Computed values

Within LAK, CrFeCo$_{4}$Al$_{2}$ (space group No. 166) is found to have a net magnetic moment μ of 1.04 Bohr magnetons per atom.
HgIrF$_{6}$ (space group No. 148) was studied in PBEsol, where its net magnetic moment μ equals 0.12 Bohr magnetons per atom.
SbNiO$_{3}$ (space group No. 62) was studied in HSE06 (remark: not the ground state), where its net magnetic moment μ equals 0.34 Bohr magnetons per atom.
Within r²SCAN, MnNiV$_{2}$O$_{7}$ (space group No. 5) (under uniaxial strain of -4.5% in the [001] direction) (remark: not the ground state) is found to have a net magnetic moment μ of 0.64 Bohr magnetons per atom.
CaFeOS (space group No. 36) was studied in GAM, where its net magnetic moment μ equals 0.00 Bohr magnetons per atom.
Ti$_{5}$WCu$_{4}$ (space group No. 123) was studied in PBEsol, where its net magnetic moment μ equals 0.26 Bohr magnetons per atom.
Sc$_{3}$Hf$_{2}$TaCo$_{6}$ (space group No. 65) (with the lattice vectors of Sc$_{3}$Hf$_{2}$TaIr$_{6}$) was studied in optB88-vdW, where its net magnetic moment μ equals 0.12 Bohr magnetons per atom.
VTeS (space group No. 10) (FM ordering) was studied in HSE06+D3(BJ), where its net magnetic moment μ equals 0.33 Bohr magnetons per atom.
Within r2SCAN+SOC, Mn$_{2}$PtPdNi$_{2}$ (space group No. 123) is found to have a net magnetic moment μ of 1.67 Bohr magnetons per atom.
Within AM05, iron monoaluminide (space group No. 166) (remark: not the ground state) is found to have a net magnetic moment μ of 0.98 Bohr magnetons per atom.
CuNi$_{2}$IO$_{6}$ (space group No. 146) was studied in PBEsol, where its net magnetic moment μ equals 0.20 Bohr magnetons per atom.
brownmillerite Sr$_{2}$Fe$_{2}$O$_{5}$ (space group No. 57) was studied in HSE06, where its net magnetic moment μ equals 1.11 Bohr magnetons per atom.
Within PBEsol, Fe$_{5}$Ge (space group No. 164) is found to have a net magnetic moment μ of 1.65 Bohr magnetons per atom.
BiFe$_{2}$AlO$_{6}$ (space group No. 123) was studied in optPBE-vdW, where its net magnetic moment μ equals 0.54 Bohr magnetons per atom.
Fe$_{3}$Co$_{4}$Sn$_{2}$ (space group No. 164) was studied in HISS, where its net magnetic moment μ equals 1.78 Bohr magnetons per atom.
Within LDA, SrIrFe (space group Imma) is found to have a net magnetic moment μ of 0.89 Bohr magnetons per atom.
Within HSE06, Mn4NiC2As (space group P-6m2) (+0.8% biaxial strain in the (11-20) plane) is found to have a net magnetic moment μ of 1.43 Bohr magnetons per atom.
Cd$_{2}$Mn$_{2}$SSe$_{3}$ (space group No. 1) (under uniaxial strain of -1.2% in the [001] direction) was studied in PBEsol, where its net magnetic moment μ equals 0.00 Bohr magnetons per atom.
MnCu$_{5}$Sb (space group No. 123) was studied in MGGAC, where its net magnetic moment μ equals 0.62 Bohr magnetons per atom.
Within HSE06, FeIr$_{4}$ (space group No. 12) is found to have a net magnetic moment μ of 0.00 Bohr magnetons per atom.
BaLaFeRuO$_{6}$ (space group No. 82) was studied in PBEsol, where its net magnetic moment μ equals 0.43 Bohr magnetons per atom.
DyRu2Si2 (space group I4/mmm) was studied in MS-PBEl, where its net magnetic moment μ equals 0.96 Bohr magnetons per atom.
PdCo2PtSn2 (space group P3m1) was studied in HLE17, where its net magnetic moment μ equals 0.49 Bohr magnetons per atom.
Within MVS, WCo$_{3}$ (space group No. 187) is found to have a net magnetic moment μ of 1.20 Bohr magnetons per atom.